Simulation summary

Mn3Ni5 (space group Cmmm) was studied in SOGGA (remark: doubtful: it includes the strain energy of another functional's geometry), where its ΔEf equals 0.00 eV atom⁻¹.

CrHfCN (space group P21/c) was studied in r2SCAN, where its volume equals 10.8 Å³/atom.